DFT results

[N12] Cd2I3Cl3 [C2] (remark: doubtful): harmonic mean of the directional hole effective masses = 3.488 m0
[HSE06 hybrid DFT] Cd2AlNO2 [Cmc21] (remark: doubtful): harmonic mean of the directional hole effective masses = 2.570 m0
[r2SCAN meta-GGA] CsLiAg2Br4 [I222]: harmonic mean of the directional hole effective masses = 0.822 m0, highest zone-center phonon frequency of the computed cell = 297.6 cm⁻¹
[r2SCAN meta-GGA] Mg2HfTiN4 [P2/m]: harmonic mean of the directional hole effective masses = 0.453 m0
[PBEsol+D3] MgZn5S5Se [P3m1]: harmonic mean of the directional hole effective masses = 0.438 m0
[r2SCAN meta-GGA] ScAlTa2O8 [Imm2]: harmonic mean of the directional hole effective masses = 2.010 m0
[r2SCAN+D3(BJ)] TaS2IBr [P-1] (remark: doubtful): harmonic mean of the directional hole effective masses = 1.702 m0
[GGA-PBEsol] Ag2AlBSe4 [I-4] (remark: doubtful): harmonic mean of the directional hole effective masses = 0.704 m0
[r2SCAN+D3(BJ)] Au4Se4BrCl3 [P1]: harmonic mean of the directional hole effective masses = 1.522 m0, highest zone-center phonon frequency of the computed cell = 344.3 cm⁻¹, formation energy referenced to the P-1 phases of AuSeCl and AuSeBr = 0.575 meV per atom
[r2SCAN meta-GGA] ZnPtO3 [R3c]: harmonic mean of the directional hole effective masses = 1.889 m0, highest zone-center phonon frequency of the computed cell = 639.3 cm⁻¹
[PBEsol+U] InMnGaF6 [P312]: harmonic mean of the directional hole effective masses = 1.513 m0, largest atomic spin magnetic moment = 4.684 Bohr magnetons
[r2SCAN meta-GGA] BaSrBiAsO6 [R3]: harmonic mean of the directional hole effective masses = 0.857 m0
[GGA-PBEsol] LiBS2 [I-42d]: harmonic mean of the directional hole effective masses = 0.475 m0, Voigt–Reuss–Hill shear modulus = 37.45 GPa, polycrystalline Young's modulus (Hill) = 95.91 GPa, elastic constant C11 = 137.5 GPa, elastic constant C12 = 32.52 GPa
[GGA-PBEsol] FeTaO4 [F222] (remark: doubtful): harmonic mean of the directional hole effective masses = 1.367 m0
[DFT-LDA] CuGaSeS [Cc]: harmonic mean of the directional hole effective masses = 0.223 m0, Voigt–Reuss–Hill shear modulus = 36.06 GPa, polycrystalline Young's modulus (Hill) = 95.14 GPa, highest zone-center phonon frequency of the computed cell = 355.5 cm⁻¹, formation energy referenced to the I-42d phases of CuGaSe2 and CuGaS2 = 3.403 meV per atom, Voigt-Reuss-Hill Poisson ratio ν_VRH = 0.319
[SOGGA] Hg2Mg4S3Se3 [P3m1]: harmonic mean of the directional hole effective masses = 0.308 m0, Voigt–Reuss–Hill shear modulus = 15.08 GPa, polycrystalline Young's modulus (Hill) = 41.40 GPa, elastic constant C11 = 77.91 GPa, elastic constant C12 = 49.06 GPa
[GGA-PBEsol] Cs4Si2AsP3 [Cm]: harmonic mean of the directional hole effective masses = 0.711 m0, Voigt–Reuss–Hill shear modulus = 8.59 GPa, polycrystalline Young's modulus (Hill) = 22.39 GPa, highest zone-center phonon frequency of the computed cell = 463.7 cm⁻¹, formation energy referenced to the Ibam phases of Cs2SiP2 and Cs2SiAs2 = 1.131 meV per atom, Voigt-Reuss-Hill Poisson ratio ν_VRH = 0.304
[r2SCAN+rVV10] CsRbTl2Hg2S4 [P2] (remark: doubtful: it relaxed to a cell whose proportions differ from the given one's by over 8%): harmonic mean of the directional hole effective masses = 1.049 m0
[HSE12s] CaPdF6 [Fm-3m] (remark: doubtful): harmonic mean of the directional hole effective masses = 4.495 m0
[MVS] AgIrS2 [R3m]: harmonic mean of the directional hole effective masses = 1.360 m0
[r2SCAN meta-GGA] ZnSnO3 [C2/m] (remark: doubtful): harmonic mean of the directional hole effective masses = 2.963 m0
[mTASK] Cs2Sr2BiAs [P4mm] (remark: doubtful): harmonic mean of the directional hole effective masses = 1.437 m0
[TM] InAl2SbAs2 [P3m1]: harmonic mean of the directional hole effective masses = 0.185 m0
[GGA-PBEsol] CuAl2AsS2 [I-4m2]: harmonic mean of the directional hole effective masses = 0.449 m0, Voigt–Reuss–Hill shear modulus = 35.74 GPa, polycrystalline Young's modulus (Hill) = 93.70 GPa, elastic constant C11 = 146.7 GPa, elastic constant C12 = 38.37 GPa